We ran RPBE//rev-vdW-DF2 on the surface reaction SiCl$_{2}$_ads → SiCl_ads + Cl_ads on single-crystal Ru(0001) and found that its activation barrier from the adsorbed reactant is 0.12 eV and its energy of the transition state relative to the gas-phase reactant is -2.37 eV.
When the surface reaction BHCl_ads → BH_ads + Cl_ads on single-crystal W(110) is calculated with optB88-vdW//rev-vdW-DF2 (remark: the same calculation in rev-vdW-DF2 missed its lab check), the activation barrier from the adsorbed reactant is 0.43 eV.
We ran rev-vdW-DF2 on the surface reaction AlCl$_{2}$_ads → AlCl_ads + Cl_ads on single-crystal Cu(111) (remark: this method missed its lab check) and found that its activation barrier from the adsorbed reactant is 0.29 eV.
We ran rev-vdW-DF2 on the reaction Ti(N(CH3)2)* → Ti* + N(CH3)2* on Si/Ti-terminated C54-TiSi2(131) (axes a < b < c) (remark: this method missed its lab check) and found that its activation barrier from the adsorbed reactant is 1.15 eV.
We ran r²SCAN+rVV10//rev-vdW-DF2 on the loss of one H atom from adsorbed CNH to the Al/Rh-terminated RhAl(110) surface, leaving CN* and H* (remark: the same calculation in rev-vdW-DF2 missed its lab check) and found that its activation barrier from the adsorbed reactant is 0.97 eV.
We ran rev-vdW-DF2 on the reaction HCOO* → CO2* + H* on Ir(111) (remark: this method missed its lab check) and found that its activation barrier from the adsorbed reactant is 1.14 eV.
When splitting of Co(CH$_{2}$CHCH$_{2}$)(CO)$_{2}$* into Co(CO)$_{2}$* + CH$_{2}$CHCH$_{2}$* on the mixed cobalt/silicon-terminated CoSi(100) surface is calculated with RPBE//rev-vdW-DF2, the activation barrier from the adsorbed reactant is 0.54 eV.
We ran optB88-vdW//rev-vdW-DF2 on SiH$_{3}$OC(CH$_{3}$)(CHC(CH$_{3}$)(O))(ads) → SiH$_{2}$OC(CH$_{3}$)(CHC(CH$_{3}$)(O))(ads) + H(ads) on CoSi$_{2}$(110) (Co/Si-terminated) (remark: the same calculation in rev-vdW-DF2 missed its lab check; a lower, chelated state may have been missed; it probably has a faster way to split) and found that its activation barrier from the adsorbed reactant is 0.36 eV.